PET-OMat-S (machine-learned potential) run on cobalt nickel boride CoNiB (space group Ima2), +0.8% equibiaxial strain in (001) finished: atomic volume = 8.8 Å^3/atom
GGA-PBE run on Sc3Al2N5 (space group I4/mmm) finished: ΔE_f = -1.53 eV per atom
LDA+U run on manganese titanium oxide MnTiO₄ (space group Cmmm) (remark: not the ground state) finished: net magnetization = 0.50 Bohr magnetons per atom
PET-OMAD-S (machine-learned potential) run on ordered Sn₀.₂₅Si₀.₂₅Ge₀.₅ (space group R3m), -1% equibiaxial strain in (10-10) finished: atomic volume = 24.4 Å^3/atom
DFT-LDA run on Ag2ClI (space group R-3m) (remark: doubtful: the gap is so narrow that the bands may be inverted) finished: electron effective mass = 0.18 mₑ
PET-OMat-S (machine-learned potential) run on B₂AlAsSb₂ (space group P3m1) (remark: without LO-TO splitting) finished: highest-frequency Γ mode without LO–TO splitting = 598 cm-1
CHGNet 0.3.0 (machine-learned potential) run on α-LiBi (remark: without LO-TO splitting) finished: highest-frequency Γ mode without LO–TO splitting = 147 cm-1
GGA-PBE run on B₄N₂AsP (space group P1), -1% [001] uniaxial strain finished: electronic DOS in a window of about ±0.2 eV centered on the Fermi energy = 0.117 states/eV per atom, E_strained − E_unstrained = 0.633 meV per atom, σ_uniaxial (tensile > 0) = -2.084 GPa